Calculated properties

r2SCAN+rVV10 gives the band of the rock of CH3 bonded to N (mixed with the antisymmetric N-C stretch of CH3 bonded to N; the 3rd highest in wavenumber of 3 such; 6 modes per cell) at the reacting site after the step B-O-H* + Hf(NMe2)4 → B-O-Hf(NMe2)3* + HNMe2 (earlier: BCl3 binds at O-H and loses Cl as HCl, then H2O replaces the grafted group's Cl with OH, releasing HCl (twice)) on low-cristobalite SiO2(101) (single-silanol coverage: 4.9 nm⁻²) (lateral cell size 1.6 nm²) (remark: such values missed their lab check in r2SCAN+rVV10; the product may have lower forms) a harmonic wavenumber of the lowest mode in the band of 1073 cm⁻¹ and a highest harmonic frequency in the band of 1101 cm⁻¹.